## underdense amorphous InGaZnO4 of density 5.24 g/cm³, Zn atom (bonded to 4 O; 2.40 Å from the defect) at interstitial H (charge +1; as a hydroxyl; nearest metals Zn at 2.4 Å, In at 2.6 Å, Zn at 2.6 Å, Zn at 2.8 Å and In at 2.9 Å)
HSE06 on r²SCAN geometries results
remark: such values missed their lab check; a learned potential made the glass
⁶⁷Zn C_Q: -29.2 MHz

## a-InGaZnO (In:Ga:Zn = 1:1:4), Zn atom (bonded to 3 O; to 4 O without the defect; 3.81 Å from the defect) at an O vacancy holding one H (charge +1; as H on metal; the missing O was bonded to 1 In and 2 Zn; nearest metals Zn at 1.8 Å, In at 2.0 Å, Zn at 3.0 Å, Zn at 3.1 Å and Ga at 3.1 Å)
HSE06 on r²SCAN geometries results
remark: such values missed their lab check; a learned potential made the glass
⁶⁷Zn C_Q: 54.5 MHz

## amorphous In-Zn oxide (In:Zn = 1:3), Zn atom (with a share of the trapped electrons; neighbours O at 2.00, 2.03 and 2.10 Å; nearest metal Zn at 2.52 Å; 2.41 Å from the defect) at interstitial H (charge -1; as a hydroxyl; nearest metals Zn at 2.2 Å, Zn at 2.4 Å, Zn at 2.4 Å, Zn at 2.4 Å and Zn at 2.4 Å)
LAK on r²SCAN geometries results
remark: such values missed their lab check; a learned potential made the glass; it may ionize in a larger cell; metals trap two of the electrons, and in HSE06 such forms are almost never as stable as charge +1
⁶⁷Zn C_Q: -15.2 MHz
EFG tensor asymmetry: 0.83

## a-InGaZnO (In:Ga:Zn = 5:1:6), Zn atom (bonded to 4 O at 1.88 to 2.01 Å), defect-free, quenched sample 4
HSE06 on r²SCAN geometries results
remark: such values missed their lab check; a learned potential made the glass
⁶⁷Zn C_Q: 17.4 MHz

## a-InGaZnO (In:Ga:Zn = 1:1:2), Zn atom (bonded to 4 O; 2.87 Å from the defect) at an O vacancy holding one H (charge +1; as H on metal; the missing O was bonded to 1 In, 1 Ga and 2 Zn; nearest metals Zn at 1.6 Å, In at 2.0 Å, Ga at 2.5 Å, Zn at 3.1 Å and Zn at 3.3 Å)
LAK on r²SCAN geometries results
remark: such values missed their lab check; a learned potential made the glass; includes a lasting rearrangement of the glass
⁶⁷Zn C_Q: -34.8 MHz

## amorphous indium zinc oxide with an atomic In:Zn ratio of 1:1, Zn atom (bonded to 4 O; 3.40 Å from the defect) at an O vacancy holding two H (charge +2; as one H on metal and a hydroxyl; the missing O was bonded to 4 In; nearest metals In at 1.9 Å, In at 2.2 Å, In at 2.3 Å, In at 2.3 Å and Zn at 3.5 Å)
LAK on r²SCAN geometries results
remark: such values missed their lab check; a learned potential made the glass
⁶⁷Zn C_Q: 22.7 MHz

## a-InGaZnO (In:Ga:Zn = 1:3:2), Zn atom (bonded to 4 O at 1.94 to 2.01 Å), defect-free, quenched sample 4
r²SCAN with semicore states results
remark: such values missed their lab check; a learned potential made the glass
⁶⁷Zn C_Q: -13.1 MHz

## a-InGaZnO (In:Ga:Zn = 3:1:2), Zn atom (bonded to 4 O at 1.91 to 2.08 Å), defect-free, quenched sample 6
HSE06 on r²SCAN geometries results
remark: such values missed their lab check; a learned potential made the glass
⁶⁷Zn C_Q: -21.8 MHz

## a-InGaZnO (In:Ga:Zn = 1:3:6), Zn atom (bonded to 4 O; 3.13 Å from the defect) at an O vacancy holding one H (charge +1; as H on metal; the missing O was bonded to 2 Ga and 2 Zn; nearest metals Ga at 1.9 Å, Zn at 2.1 Å, Zn at 2.5 Å, Ga at 3.0 Å and Zn at 3.1 Å)
HSE06 on r²SCAN geometries results
remark: such values missed their lab check; a learned potential made the glass
⁶⁷Zn C_Q: -26.7 MHz

## amorphous indium zinc oxide with an atomic In:Zn ratio of 1:5, Zn atom (bonded to 4 O; to 5 O without the defect; 2.58 Å from the defect) at interstitial H (charge -1; as a hydroxyl; nearest metals Zn at 2.3 Å, Zn at 2.3 Å, Zn at 2.6 Å, Zn at 2.7 Å and Zn at 2.9 Å)
LAK on r²SCAN geometries results
remark: such values missed their lab check; a learned potential made the glass; it may ionize in a larger cell; metals trap two of the electrons, and in HSE06 such forms are almost never as stable as charge +1
⁶⁷Zn C_Q: 12.1 MHz

## amorphous Ga-Zn oxide (Ga:Zn = 1:2), Zn atom (bonded to 4 O; 3.72 Å from the defect) at an O vacancy (charge 0; the missing O was bonded to 2 Ga and 1 Zn; nearest metals Ga at 1.6 Å, Ga at 1.6 Å, Zn at 2.9 Å, Zn at 3.4 Å and Zn at 3.4 Å)
HSE06 on r²SCAN geometries results
remark: such values missed their lab check; a learned potential made the glass; includes a lasting rearrangement of the glass
⁶⁷Zn C_Q: 18.7 MHz

## amorphous In-Ga-Zn oxide (In:Ga:Zn = 2:3:1), Zn atom (bonded to 4 O at 1.85 to 2.10 Å), defect-free, quenched sample 1
HSE06 on r²SCAN geometries results
remark: such values missed their lab check; a learned potential made the glass
⁶⁷Zn C_Q: -27.7 MHz

## amorphous In-Ga-Zn oxide (In:Ga:Zn = 3:2:1), Zn atom (bonded to 5 O; 3.98 Å from the defect) at an O vacancy holding one H (charge -1; as H on metal; the missing O was bonded to 3 In and 1 Ga; nearest metals Ga at 1.6 Å, In at 1.7 Å, In at 2.3 Å, In at 2.5 Å and Ga at 3.7 Å)
r2SCAN results
remark: such values missed their lab check; a learned potential made the glass; it may ionize in a larger cell; metals trap two of the electrons, and in HSE06 such forms are almost never as stable as charge +1
⁶⁷Zn C_Q: -23.9 MHz
EFG tensor asymmetry: 0.65